We ran SCAN on orthorhombic CoZnGe (Amm2) (remark: doubtful: it includes the strain energy of another functional's geometry) and found that its energy of formation is -0.1 eV/atom.
We ran SOGGA11 on rhombohedral ordered LuSb0.5As0.5 (R-3m) (remark: doubtful: it includes the strain energy of another functional's geometry) and found that its energy of formation is -1.5 eV/atom.
When trigonal Zr2Ta2SeSTe6 (P3m1) ((1,1) superlattice) is calculated with HSE06+D3(BJ) (remark: doubtful: it includes the strain energy of another functional's geometry), the energy of formation is -0.8 eV/atom.
We ran PET-OMat-S (machine-learned potential) on tetragonal FeRuNi2Au4 (P4mm) ((2,2) superlattice) and found that its energy of formation is 0.1 eV/atom.
When orthorhombic HfTiV4Mo2N4 (Pmm2) ((1,1) superlattice) is calculated with SG4 (remark: doubtful: it includes the strain energy of another functional's geometry), the energy of formation is -0.9 eV/atom.
When trigonal NiSnSb2 (P3m1) is calculated with r2SCAN, the energy of formation is 0.1 eV/atom.
We ran RPA@r2SCAN on rhombohedral CdCN2 (R-3m) and found that its energy of formation is 0.1 eV/atom.
When orthorhombic PdGe is calculated with r2SCAN, the energy of formation is -0.4 eV/atom.
When D03 Fe3Ga (Fm-3m) is calculated with HSE06 (remark: doubtful: it includes the strain energy of another functional's geometry), the energy of formation is 0.0 eV/atom.
When B19 TiAu is calculated with AM05, the energy of formation is -0.4 eV/atom.
We ran PET-OMat-S (machine-learned potential) on monoclinic Sc2MnFeCoAl (P2/m) ((2,2) superlattice) and found that its energy of formation is -0.3 eV/atom.
We ran MACE-MPA-0 (machine-learned potential) on orthorhombic ZrTiNi2Pd2 (Cmm2) ((2,2) superlattice) and found that its energy of formation is -0.5 eV/atom.
When tetragonal ordered InBr0.5Cl0.5 (P4/mmm) ((1,1) superlattice) is calculated with HSE06, the energy of formation is -0.8 eV/atom.
We ran MACE-MPA-0 (machine-learned potential) on rhombohedral Ti2Ta2Ru2Co3Ni3 (R3m) ((1,1) superlattice) and found that its energy of formation is -0.3 eV/atom.
We ran OFR2 on triclinic Ge2Po2TeS (P-1) ((2,2) superlattice) (remark: doubtful: it includes the strain energy of another functional's geometry) and found that its energy of formation is 0.0 eV/atom.
When Sn2Bi2Te3Se3 (P-1) (2 + 2 superlattice) is calculated with rSCAN (remark: doubtful: it includes the strain energy of another functional's geometry), the energy of formation is -0.3 eV/atom.